| Compound | Symmetry | Theory | Bulk elastic modulus [GPa] |
|---|---|---|---|
| FePtSnO6 (iron platinum tin oxide) | P42nm, tetragonal | r2SCAN+U | 216 |
| RhPtZn4Ge2 (rhodium platinum zinc germanide) | P-6m2, hexagonal | r²SCAN | 134 |
| half-Heusler InLiGe | F-43m, cubic | r²SCAN | 50 |
| Sc2SbS | R3m | r²SCAN | 81 |
| Y2IrSi3 (yttrium iridium silicide) | Fmmm, orthorhombic | r²SCAN | 118 |
| Co6MgAs2P2 | Amm2, orthorhombic | r²SCAN | 179 |
| CrV2Te4 (chromium vanadium telluride) | Cm, monoclinic | r²SCAN | 56 |
| CuBa2O2Se | P4/mmm, tetragonal | r²SCAN | 69 |